Simulation summary

With r²SCAN, we obtain for Au2SbSe in Cm an elastic modulus c11 of 28.0 GPa, an elastic modulus c12 of 19.8 GPa, an elastic modulus c13 of 26.3 GPa, an elastic modulus c22 of 94.0 GPa, an elastic modulus c23 of 47.0 GPa and an elastic modulus c33 of 64.3 GPa.
With r²SCAN+rVV10, we obtain for Sr4AuBi2 in R-3m an ω_p of 2.54 eV, a Fermi velocity v_F (rms) of 4.30 ×10⁵ m/s, an interconnect figure of merit ρλ of 33.7 ×10⁻¹⁶ Ω m², a minimum unscreened plasma frequency of 2.53 eV, a maximum plasma frequency of 2.57 eV and a ρλ product along the best axis of 32.7 ×10⁻¹⁶ Ω m².
With r²SCAN, we obtain for Sr6CdSn(BO3)6 in R-3 a shear modulus of 43.1 GPa, a modulus of elasticity of 111 GPa, a ν of 0.28, a density of 4.62 g cm⁻³, a modulus of hydrostatic compression of 82.2 GPa and a universal anisotropy factor A_U of 0.46.
Calculations on BaRhZnGa2 in P4/mmm with r²SCAN yield a L* (CIELAB colour) of 74, a color coordinate a* of 0.00, a CIE b* of -5 and a C*_ab of 5.
With r²SCAN, we obtain for Sr3Al4 in Immm an ω_p of 2.64 eV, a Fermi velocity v_F (rms) of 3.90 ×10⁵ m/s, an interconnect figure of merit ρλ of 28.8 ×10⁻¹⁶ Ω m², a minimum unscreened plasma frequency of 1.99 eV, a maximum plasma frequency of 2.98 eV and a ρλ product along the best axis of 23.9 ×10⁻¹⁶ Ω m².
With r²SCAN, we obtain for C11H13NO in P21 a r2SCAN-calculated gap in the absence of spin-orbit effects of 3.96 eV.
Calculations on Rb3H2I3 in P-1 with r²SCAN+rVV10 shifted to the HSE06 gap yield a photon energy hν at the 1 per micron onset of direct absorption of 5.00 eV, a computed energy difference ΔE (absorption onset minus band gap) of 0.17 eV, a photon energy hν at the 10 per micron onset of direct absorption of 5.46 eV, a direct optical absorption coefficient α at λ = 589 nm of 0.00 per μm and an ideal solar conversion efficiency of a 0.5 micron thick PV cell without phonon-assisted absorption of 0.0 %.
Calculations on Bi4MnSe7 in C2/m with r²SCAN+rVV10 yield a spacing between the uppermost valence band and the next one of like spin of 0.12 eV.
Calculations on Nd2MoTe3O12 in Pnma with r²SCAN+rVV10 shifted to the HSE06 gap yield a RI (long-wavelength limit) of 2.08, a high-frequency relative permittivity of 4.34, a n(589 nm) of 2.14, a long-wavelength birefringence of 0.138, an optical birefringence at 589 nm of 0.155 and a ν_d of 27.
Calculations on YMn3Ge2 in P63/mmc with r²SCAN yield an on-site magnetic moment m_Y of -0.08 μB and an on-site magnetic moment m_Ge of -0.08 μB.
With r²SCAN, we obtain for BiAlGeO5 in C2/c a density of states effective mass for electrons of 1.7 m0, a N_c at 300 K of 5.7e+19 per cm³, a ΔE to next CB of 1.54 eV, a hole effective mass m_p* of 1.2 m0, a density of states effective mass of holes of 1.6 m0 and a N_v at 300 K of 5e+19 per cm³.
With r²SCAN, we obtain for MnRhVSe4 in P1 an enthalpy of formation of -0.77 eV per atom.
With r²SCAN+U, we obtain for Ag3FeV2O8 in C2/c a density of states effective mass for electrons of 5.5 m0, a N_c at 300 K of 3.2e+20 per cm³, a spacing of the two lowest conduction bands in the spin channel of the CBM of 0.01 eV, a hole effective mass m_p* of 4.5 m0, a density of states effective mass of holes of 7.2 m0 and a N_v at 300 K of 4.9e+20 per cm³.
With r²SCAN, we obtain for YVNi2Sn2 in Pmn21 a Sn 5s electron count per atom (filled states) of 1.4, an occupied Sn 5s band center relative to the valence band maximum of -7.61 eV, a Sn 5p electron count per atom (filled states) of 3.1 and an occupied Sn 5p band center relative to the valence band maximum of -2.49 eV.
With r²SCAN, we obtain for Ca3Cu2Ga4 in C2/m an optical reflectivity R at 450 nm of 58 %, an optical reflectivity R at 550 nm of 57 %, an optical reflectivity R at 633 nm of 60 % and an optical reflectivity R at 650 nm of 61 %.
Calculations on Cr2GeVS6 in R3 with r²SCAN yield a size of the V NMR quadrupolar coupling C_Q of 0.864 MHz and a max. NQR freq. (V) of 0.178 MHz.
Calculations on K2Ac2PaTe6 in C2/m with r²SCAN+rVV10 yield a magnetization M of 0.09 Bohr magnetons per atom.
Calculations on NaGdO2 in I41/amd with r²SCAN yield a mean Bader atomic volume of sodium of 8.2 Å3, a mean Bader atomic volume of gadolinium of 14.9 Å3 and a mean Bader atomic volume of oxygen of 16.8 Å3.
With HSE06, we obtain for CsZnPuCl6 in P312 a computed lowest direct bandgap of 3.67 eV.
Calculations on Sr2PdZn7 in P-4m2 with r²SCAN yield a Pd 4d electron count per atom (filled states) of 9.7, an occupied Pd 4d band centre relative to E_F of -2.95 eV, a Zn 3d electron count per atom (filled states) of 10 and an occupied Zn 3d band centre relative to E_F of -7.39 eV.
With r²SCAN+rVV10, we obtain for FeOCl-type TiNBr an elastic modulus c11 of 197 GPa, an elastic modulus c12 of 56.8 GPa, an elastic modulus c13 of 11.5 GPa, an elastic modulus c22 of 201 GPa, an elastic modulus c23 of 15.3 GPa and an elastic modulus c33 of 35.4 GPa.
With r²SCAN, we obtain for Ba3(BO3)As in P63/mmc an As 4p electron count per atom (filled states) of 4.9, an occupied As 4p band center relative to the valence band maximum of -0.63 eV, an O 2p electron count per atom (filled states) of 5.1 and an occupied O 2p band center relative to the valence band maximum of -4.21 eV.
Calculations on KAuS2 in P4/mbm with r²SCAN+rVV10 shifted to the HSE06 gap yield a RI (long-wavelength limit) of 2.54, a high-frequency relative permittivity of 6.47, a n(589 nm) of 2.87, a long-wavelength birefringence of 0.660, an optical birefringence at 589 nm of 0.924 and a photon energy hν at the 1 per micron onset of direct absorption of 2.59 eV.
With r²SCAN, we obtain for Rh2AuSn4 in R-3m an optical reflectivity R at 450 nm of 55 %, an optical reflectivity R at 550 nm of 51 %, an optical reflectivity R at 633 nm of 52 % and an optical reflectivity R at 650 nm of 53 %.
With r²SCAN+U, we obtain for Ag2Ni2TeO6 in C2/m a density of states effective mass for electrons of 0.32 m0, a N_c at 300 K of 4.5e+18 per cm³, a spacing of the two lowest conduction bands in the spin channel of the CBM of 2.60 eV, a hole effective mass m_p* of 1.9 m0, a density of states effective mass of holes of 7.0 m0 and a N_v at 300 K of 4.7e+20 per cm³.
Calculations on Fe6IrGe in P4/mmm with r²SCAN yield a shear modulus of 64.5 GPa, a modulus of elasticity of 171 GPa, a ν of 0.33, a density of 9.91 g cm⁻³, a modulus of hydrostatic compression of 165 GPa and a universal anisotropy factor A_U of 2.4.
Calculations on BaPtSn in C2/m with r²SCAN yield an unscreened Drude plasma energy of 3.23 eV, a minimum unscreened plasma energy over polarizations of 1.96 eV, a first (lowest) plasmon energy of 11.00 eV, a solar absorptance α_s (opaque) of 50 %, a VLT (10 nm film) of 40 % and a hyperbolic bandwidth of 0.00 eV.
Calculations on Mg6IrIn2 in Immm with r²SCAN yield an absorption cross section per unit volume of a small sphere in water from 400 to 700 nm of 12 μm²/μm³ and an absorption cross section per unit volume of a small sphere in water from 700 to 1350 nm of 5.6 μm²/μm³.
With r²SCAN, we obtain for Zr5Si3P in P63/mcm an absorption cross section per unit volume of a small sphere in water from 400 to 700 nm of 13 μm²/μm³ and an absorption cross section per unit volume of a small sphere in water from 700 to 1350 nm of 4.8 μm²/μm³.
Calculations on C11H9Br3Cu2N2O2 in P-1 with r²SCAN+rVV10 yield a N_v at 300 K of 7.8e+20 per cm³, a spacing between the uppermost valence band and the next one of like spin of 0.00 eV and an energy separation between the spin-up and spin-down valence-band maxima of 0.03 eV.
With r²SCAN, we obtain for ScFe3Rh4 in P4/mmm a L* (CIELAB colour) of 82, a color coordinate a* of 0.00, a CIE b* of 2 and a C*_ab of 2.
With r²SCAN+U shifted to the HSE06 gap, we obtain for RbNiPdF6 in C2 a refractive index at 14° from [001] at a wavelength of 589 nm of 1.52, a RI at 589 nm (vibration direction 15° from a) of 1.59 and an index of refraction along b at a wavelength of 589 nm of 1.62.